Computed values

| Crystal | Space group | System | Theory | Remark | Isotropic ¹³C hyperfine coupling constant [MHz] | b(¹³C) (where A∥ = a + 2b) [MHz] |
|---|---|---|---|---|---|---|
| 3C-silicon carbide | F-43m, cubic | V<sub>C</sub>-N<sub>C</sub> associate, 3C polytype, charge 0, spin 1/2, about Cs symmetry, nucleus: C with 4 Si at 1.87 to 1.89 Å, 1.87 Å from the atom with the most spin, mean of 2 alike | r2SCAN on HSE06 geometries | in a test radical the isotropic part was over 25% off the all-electron value | 14.9 | 2.27 |